the gas-phase reaction Ir(Me-amd)3 → Ir(Me-amd)2 + Me-amd, Me-amd: N,N'-dimethylacetamidinato
functional: a collision-limit estimate on ωB97M(2)//PBE0-D3(BJ)
remark: not checked against measurements
log10 of the upper limit to the high-pressure-limit rate constant (s⁻¹) at 400 °C: -1.9

gas-phase reaction MgCp(CF3) → MgCp + CF3
functional: a collision-limit estimate on r²SCAN-D4//PBE0-D3(BJ)
remark: not checked against measurements
log10 of the upper limit to the high-pressure-limit rate constant (s⁻¹) at 200 °C: -10.6
log10 of the upper limit to the high-pressure-limit rate constant (s⁻¹) at 300 °C: -5.5
log10 of the upper limit to the high-pressure-limit rate constant (s⁻¹) at 400 °C: -2.0

gas-phase reaction Ir(iPr-amd)3 → Ir(iPr-amd)2 + iPr-amd, iPr-amd: N,N'-diisopropylacetamidinato
functional: a collision-limit estimate on PBE0-D3(BJ)
remark: not checked against measurements
log10 of the upper limit to the high-pressure-limit rate constant (s⁻¹) at 200 °C: -8.4
log10 of the upper limit to the high-pressure-limit rate constant (s⁻¹) at 300 °C: -2.7
log10 of the upper limit to the high-pressure-limit rate constant (s⁻¹) at 400 °C: 1.2

the gas-phase reaction Os(PF3)5 → Os(PF3)4 + PF3
functional: a collision-limit estimate on CCSD(T)//PBE0-D3(BJ)
remark: not checked against measurements
log10 of the upper limit to the high-pressure-limit rate constant (s⁻¹) at 300 °C: 1.0